Compound & Symmetry & Method & Highest polar longitudinal frequency [cm-1] \\
\hline
CaZn2MnF8 & I-4 & r2SCAN+U and HSE06 & 523 \\
Sr3Cr2HfO9 & C2 & r2SCAN+U and HSE06 & 850 \\
AlTi2O5 & Cmcm & PBEsol+U & 860 \\
K2CdO2 & Pbcn & DFT (r2SCAN) & 478 \\